Calculated properties

compound, symmetry, system, theory, remark, result
PdPbF6, R-3m, -, HSE12s, -, calculated smallest direct gap 4.391 eV
In4GaAs3Sb2, Cm, "neutral In vacancy (site 4 of 4), 30-atom cell, from the pure elements", r2SCAN, doubtful, formation energy 3.25 eV
SnZr3, -, "slab cut parallel to the (001) plane, about 10 Å thick, with Ge for the outermost Sn", r2SCAN, -, density of states within about 0.2 eV of the Fermi level 1.188 states/eV per atom
Zr2AuGe2, P4/mbm, "Hf substituting for Zr, 1 in 12", r2SCAN+SOC, -, density of states within about 0.4 eV of the Fermi level 0.389 states/eV per atom
AlCu4Sr2Ge3, "P-4m2, no. 115", -, r2SCAN, -, lattice constant a 4.194 Å; lattice constant c 10.43 Å
Al3Fe8Nb, "P3m1, no. 156", -, r2SCAN+rVV10, -, density of states within about 0.4 eV of the Fermi level 0.634 states/eV per atom; spin polarisation near the Fermi level -12.10 %; largest spin moment on one atom 2.466 μB
Sr2CuO2ClI, I4mm, "neutral Cu-on-Sr antisite (site 2 of 2), 35-atom cell, from the pure elements", PBEsol, -, formation energy 6.62 eV
MnCaSb2 (100) surface, "P4/nmm, no. 129", 4.3 Å film, r2SCAN, not the ground state; doubtful, spin polarisation near the Fermi level -18.10 %